Simulation summary

Q: What does DFT-HSE06 give for Hg2Zn4S5Se (space group R3m) (-1% biaxial strain in the (0001) plane)?
A: The calculated minimum direct band gap is 1.513 eV, the total energy per atom referenced to zero strain is 1.661 meV per atom and the half-trace of the in-plane stress tensor (compression negative) is -1.203 GPa.

Task: estimate the DFT-HSE06 result for SnScIO6 (space group P312, no. 149) (+1.2% biaxial strain in the (0001) plane).
Answer: calculated minimum direct band gap 2.189 eV

Task: estimate the DFT-HSE06 result for MgS (space group P63mc, no. 186).
Answer: calculated minimum direct band gap 4.531 eV

Q: What does DFT-HSE06 give for AgBS2 (space group I-42d, no. 122) (-3% biaxial strain in the (001) plane)?
A: The calculated minimum direct band gap is 3.212 eV.

Q: What does DFT (LDA) give for SnHfS4 (space group I-4, no. 82) (remark: doubtful: it relaxed to a cell whose proportions differ from the given one's by over 8%)?
A: The calculated minimum direct band gap is 1.415 eV.

Q: What does DSH give for In4GaP4As (space group I-4m2) (at 1 GPa)?
A: The calculated minimum direct band gap is 1.408 eV.

Task: estimate the DFT-r2SCAN result for Zr3GeO8 (space group C2/m, no. 12).
Answer: calculated minimum direct band gap 2.816 eV

Task: estimate the DFT-HSE06 result for CsI2 (space group C2/m).
Answer: calculated minimum direct band gap 2.346 eV